A neutral Sb vacancy (next to 3 Se and 2 Te) in a sheet of As2Sb2Se3Te3 (cell size N_atoms = 30) was studied in DFT-PBE, where its vertical height h between the lowest and highest atoms equals 4.250 Å, its average outward movement of the atoms coordinating the defect site equals -0.048 Å and its maximum change in position of a host atom equals 0.604 Å.
A neutral Zr vacancy in a sheet of YZrCl2 (cell size N_atoms = 36) was studied in DFT-PBE, where its vertical height h between the lowest and highest atoms equals 6.176 Å, its average outward movement of the atoms coordinating the defect site equals -0.039 Å and its maximum change in position of a host atom equals 0.161 Å.
Within DFT-PBEsol, Br substituting for S (site 1 of 2) in a sheet of Hf3S4Se2 (12.5% Br) is found to have a vertical height h between the lowest and highest atoms of 3.254 Å, an average distance from the impurity site to the 3 nearest atoms of 2.789 Å and a per-atom area change ΔA/A0 of -0.440 %.
Within PBE+D3(BJ), an isolated sheet of monoclinic ordered Hf0.5Ti0.5S2 in P2/m, no. 10 (number of layers: 3) is found to have a vertical height h between the lowest and highest atoms of 14.24 Å and a mean interlayer distance of 5.657 Å.
Y on the Zr site in a sheet of ZrSeTe (Y doping level: 8.33%) was studied in DFT-PBEsol, where its vertical height h between the lowest and highest atoms equals 3.457 Å, its average distance from the impurity site to the 6 nearest atoms equals 2.909 Å and its per-atom area change ΔA/A0 equals 1.431 %.
Within DFT-PBE, a neutral Ge vacancy in a sheet of GeSSe (cell size N_atoms = 48) is found to have a vertical height h between the lowest and highest atoms of 3.994 Å, an average outward movement of the atoms coordinating the defect site of -0.025 Å and a maximum change in position of a host atom of 1.179 Å.
Within PBE+D3(BJ), an isolated sheet of trigonal RhAsI in P3m1, no. 156 (number of layers: 2) (remark: doubtful) is found to have a vertical height h between the lowest and highest atoms of 8.285 Å.
A (001)-oriented film of Ba2SnO4 (approximately 13 Å thick, with Pb on the outermost Ba sites) was studied in DFT (LDA) (remark: doubtful), where its vertical height h between the lowest and highest atoms equals 10.53 Å.
Within DFT-PBEsol, a neutral La vacancy in a sheet of LaCI (24-atom cell) is found to have a vertical height h between the lowest and highest atoms of 7.421 Å, an average outward movement of the atoms coordinating the defect site of 0.166 Å and a maximum change in position of a host atom of 0.324 Å.
Within DFT (LDA), F on the S site in a sheet of SnSSe (F doping level: 14.3%) is found to have a vertical height h between the lowest and highest atoms of 3.104 Å, an average distance from the impurity site to the 3 nearest atoms of 2.386 Å and a per-atom area change ΔA/A0 of -0.252 %.
Within DFT-PBEsol, neutral antisite Se on the As sublattice in a sheet of As2Se3 (cell size N_atoms = 30) is found to have a vertical height h between the lowest and highest atoms of 3.340 Å, an average outward movement of the atoms coordinating the defect site of 0.098 Å and a maximum change in position of a host atom of 0.343 Å.
Within DFT-PBEsol, a neutral W vacancy in a sheet of WMoSe4 (36-atom cell) is found to have a vertical height h between the lowest and highest atoms of 3.355 Å, an average outward movement of the atoms coordinating the defect site of -0.052 Å and a maximum change in position of a host atom of 0.084 Å.
Within DFT-PBEsol, a neutral Sb vacancy (site 3 of 3) in a sheet of BiSb3Te6 (20-atom cell) is found to have a vertical height h between the lowest and highest atoms of 7.693 Å, an average outward movement of the atoms coordinating the defect site of 0.080 Å and a maximum change in position of a host atom of 1.907 Å.
Within DFT-PBEsol, a neutral Te vacancy (next to 2 Bi and 1 Sb) in a sheet of BiSbSeTe2 (cell size N_atoms = 20) is found to have a vertical height h between the lowest and highest atoms of 7.082 Å, an average outward movement of the atoms coordinating the defect site of -0.113 Å and a maximum change in position of a host atom of 0.292 Å.
Within DFT-PBEsol, neutral antisite Te on the Cu sublattice in a sheet of CuTe (cell size N_atoms = 32) is found to have a vertical height h between the lowest and highest atoms of 4.705 Å, an average outward movement of the atoms coordinating the defect site of 0.115 Å and a maximum change in position of a host atom of 1.372 Å.
A neutral Ge vacancy (site 3 of 3) in a sheet of GeP (cell size N_atoms = 36) was studied in DFT-PBE, where its vertical height h between the lowest and highest atoms equals 4.948 Å, its average outward movement of the atoms coordinating the defect site equals -0.673 Å and its maximum change in position of a host atom equals 2.258 Å.
Within DFT-PBE, neutral antisite Cl on the Ga sublattice in a sheet of TiGaCl6 (cell size N_atoms = 32) is found to have a vertical height h between the lowest and highest atoms of 3.130 Å, an average outward movement of the atoms coordinating the defect site of 0.441 Å and a maximum change in position of a host atom of 0.555 Å.
Within DFT-PBEsol, a neutral Ge-on-Se antisite in a sheet of Ge4S2SeTe (32-atom cell) is found to have a vertical height h between the lowest and highest atoms of 2.971 Å, an average outward movement of the atoms coordinating the defect site of -0.121 Å and a maximum change in position of a host atom of 0.216 Å.
Within DFT-PBE, Sb on the W site in a sheet of TaWSe4 (Sb doping level: 25%) is found to have a vertical height h between the lowest and highest atoms of 3.439 Å, an average distance from the impurity site to the 6 nearest atoms of 2.792 Å and a per-atom area change ΔA/A0 of 3.872 %.
Within DFT-PBEsol, P on the Se site in a sheet of MoSe2 (P doping level: 7.14%) is found to have a vertical height h between the lowest and highest atoms of 3.354 Å, an average distance from the impurity site to the 3 nearest atoms of 2.367 Å and a per-atom area change ΔA/A0 of 0.305 %.
Within DFT-PBEsol, Ge on the Si site in a sheet of SnSiTe (Ge doping level: 5.56%) is found to have a vertical height h between the lowest and highest atoms of 7.674 Å, an average distance from the impurity site to the 4 nearest atoms of 2.712 Å and a per-atom area change ΔA/A0 of 1.370 %.
Within DFT-PBEsol, In on the Sn site in a sheet of SnO (In doping level: 12.5%) is found to have a vertical height h between the lowest and highest atoms of 2.380 Å, an average distance from the impurity site to the 4 nearest atoms of 2.214 Å and a per-atom area change ΔA/A0 of 1.156 %.
Within DFT-PBEsol, neutral antisite Te on the Ga sublattice (next to 1 Ga and 3 Te) in a sheet of ordered GaTe0.5Se0.5 (cell size N_atoms = 36) is found to have a vertical height h between the lowest and highest atoms of 5.794 Å, an average outward movement of the atoms coordinating the defect site of 0.242 Å and a maximum change in position of a host atom of 0.911 Å.
Cl on the Te site in a sheet of HfSeTe (Cl doping level: 8.33%) was studied in DFT-PBE, where its vertical height h between the lowest and highest atoms equals 3.418 Å, its average distance from the impurity site to the 3 nearest atoms equals 2.707 Å and its per-atom area change ΔA/A0 equals -0.803 %.
An isolated sheet of rhombohedral CuHFCl in R3m, no. 160 (number of layers: 4) was studied in PBE+D3(BJ), where its vertical height h between the lowest and highest atoms equals 20.06 Å and its mean interlayer distance equals 5.608 Å.
Within DFT-PBE, a neutral Hf vacancy in a sheet of HfO2 (cell size N_atoms = 36) is found to have a vertical height h between the lowest and highest atoms of 2.111 Å, an average outward movement of the atoms coordinating the defect site of 0.208 Å and a maximum change in position of a host atom of 0.209 Å.
Within DFT-PBEsol, Hf on the Sc site in a sheet of Sc2Ge2S5 (Hf doping level: 25%) (remark: doubtful) is found to have a vertical height h between the lowest and highest atoms of 12.40 Å, an average distance from the impurity site to the 6 nearest atoms of 2.567 Å and a per-atom area change ΔA/A0 of -2.414 %.
A neutral Zr vacancy in a sheet of ZrTe5 (cell size N_atoms = 36) was studied in DFT-PBE, where its vertical height h between the lowest and highest atoms equals 5.428 Å, its average outward movement of the atoms coordinating the defect site equals -0.131 Å and its maximum change in position of a host atom equals 0.624 Å.
A neutral Se vacancy (site 2 of 5) in a sheet of Sn3SSe5 (cell size N_atoms = 27) was studied in DFT-PBEsol, where its vertical height h between the lowest and highest atoms equals 3.364 Å, its average outward movement of the atoms coordinating the defect site equals 0.206 Å and its maximum change in position of a host atom equals 0.254 Å.
Within DFT-PBEsol, a neutral Ga vacancy in a sheet of InGaSeTe (cell size N_atoms = 36) is found to have a vertical height h between the lowest and highest atoms of 5.436 Å, an average outward movement of the atoms coordinating the defect site of -0.561 Å and a maximum change in position of a host atom of 1.808 Å.
Within DFT-PBEsol, As on the Se site in a sheet of NbSe2 (As doping level: 5.56%) (remark: doubtful: the cells may differ in a second way, such as a distortion that only some of them made, so their differences needn't come from the stated change) is found to have a vertical height h between the lowest and highest atoms of 3.441 Å, an average distance from the impurity site to the 3 nearest atoms of 2.559 Å and a per-atom area change ΔA/A0 of -0.270 %.
A neutral Se vacancy (next to 2 Sn and 1 Zr) in a sheet of ZrSnSe4 (cell size N_atoms = 36) was studied in DFT-PBE, where its vertical height h between the lowest and highest atoms equals 3.394 Å, its average outward movement of the atoms coordinating the defect site equals 0.343 Å and its maximum change in position of a host atom equals 0.418 Å.